First-principles data

According to rev-vdW-DF2 with HSE06 band edges, a vanadium substitutional on Si in α-Si3N4 (on the 6c site with 4 N neighbours at a mean 1.74 Å, with the pure elements as reservoirs) (remark: not checked against measurements) has a ΔH_f (E_F = E_VBM + E_g/2) of 1.87 eV and an equilibrium charge state for a mid-gap Fermi level of 0.00 e.